Relaxed structures from a DFT study of a free-standing (100) film of 10 cation layers cut from tetragonal (P42/nmc) Hf0.5Zr0.5O2; indexed on a 3.6 × 3.6 × 5.2 Å cell, Hf and Zr in alternate planes, bare

They can include metastable forms, forms that only their symmetry keeps from distorting, and reference structures, such as a clean host or a free molecule. Many lattices were held, and may come from another functional. Learned potentials proposed many of the starting structures, and made any amorphous part.

A film (10 Hf, 40 O and 10 Zr atoms), relaxed in r2SCAN+rVV10:
60
Lattice="5.1805 0 0 0 7.1601 0 0 0 30.7" pbc="T T F"
O 0.062 1.769 7.001
O 0.081 5.405 7.008
O 2.499 1.781 7.063
O 2.505 5.395 7.078
Hf 1.211 0.018 7.399
Zr 1.211 3.574 7.374
Hf 3.856 1.789 8.561
Zr 3.868 5.385 8.558
O 4.977 3.569 8.799
O 2.495 0.028 8.948
O 5.008 0.026 8.855
O 2.471 3.566 8.948
O 3.487 1.82 10.69
O 3.45 5.356 10.695
O 0.972 1.816 10.846
O 0.928 5.354 10.81
Hf 1.988 3.596 11.014
Zr 1.955 7.154 11.008
Zr 4.68 1.806 12.366
Hf 4.651 5.366 12.357
O 0.5 7.146 12.546
O 0.555 3.608 12.59
O 3.209 3.604 12.624
O 3.168 7.147 12.629
O 4.018 1.779 14.399
O 4.067 5.395 14.394
O 1.482 1.772 14.456
O 1.54 5.397 14.504
Zr 2.516 3.575 14.641
Hf 2.553 0.016 14.653
Hf 0.031 1.785 16.045
Zr 0.068 5.387 16.058
O 1.102 0.03 16.243
O 1.043 3.564 16.195
O 3.746 0.023 16.3
O 3.697 3.567 16.306
O 4.598 1.815 18.07
O 2.03 5.354 18.11
O 4.556 5.358 18.075
O 2.085 1.816 18.153
Hf 3.115 3.596 18.343
Zr 3.086 7.156 18.333
Zr 0.63 1.808 19.692
Hf 0.597 5.366 19.685
O 1.657 3.608 19.889
O 1.613 7.146 19.854
O 4.316 3.606 20.004
O 4.279 7.142 20.01
O 0.092 1.774 21.752
O 2.759 1.777 21.845
O 0.116 5.396 21.751
O 2.791 5.394 21.901
Hf 3.911 0.013 22.139
Zr 3.9 3.577 22.141
Hf 1.377 1.785 23.301
Zr 1.377 5.389 23.326
O 0.089 0.021 23.636
O 0.083 3.568 23.621
O 2.526 0.034 23.699
O 2.507 3.558 23.692
